Computed values

[HISS] Na4OI2 in I4/mmm, (100) surface, 9.3 Å film: valence band maximum below the vacuum level = 5.76 eV
[PBEsol] (001) Ge₂Si surface in P2/m, #10, 9.7 Å thick hydrogen-passivated film: valence band maximum below the vacuum level = 4.60 eV
[HSE12s] CaTiF₆ (calcium fluorotitanate), (001)-cut slab, approx. thickness 8 Å, Cl instead of the outermost F: valence band maximum below the vacuum level = 9.38 eV
[r²SCAN] (100) ZnHgTe₂ surface in Pna2₁, #33, film thickness 7.7 Å: valence band maximum below the vacuum level = 5.32 eV
[HISS] BaAlSiF in P4/nmm, (100) surface, 4.2 Å film: valence band maximum below the vacuum level = 4.07 eV
[PBEsol+D3(BJ)] (010) Cd₃Mg₂S₂Se₃ surface in Cm, #8, film thickness 8.4 Å: valence band maximum below the vacuum level = 6.04 eV
[BEEF-vdW] (100) Ag₂Cs₃Cl₃Br₂ surface in I4/mmm, #139, film thickness 10.2 Å: valence band maximum below the vacuum level = 5.32 eV
[HSE06] (010) B₃NPAs surface in Cm, #8, film thickness 7.4 Å: valence band maximum below the vacuum level = 6.00 eV